MnNi4Ga3 (R-3m), (0001) surface, ending in half a plane of Ga over Ni | DFT (r2SCAN) | E$_{vac}$ − E$_F$: 4.64 eV
Pd$_3$CuAl$_4$(11$\bar{2}$0) (#146), outermost layer Al, subsurface Al and PdAl | DFT (r2SCAN) | E$_{vac}$ − E$_F$: 4.14 eV
Sc$_8$CO$_3$N$_3$(10$\bar{1}$1) (#166), outermost layer half a plane of O$_2$N, subsurface 4 Sc | DFT (r2SCAN) | E$_{vac}$ − E$_F$: 4.46 eV
InTaS$_2$(10$\bar{1}$3) (#187), outermost layer Ta, subsurface InS$_2$ | DFT (r2SCAN) | E$_{vac}$ − E$_F$: 4.68 eV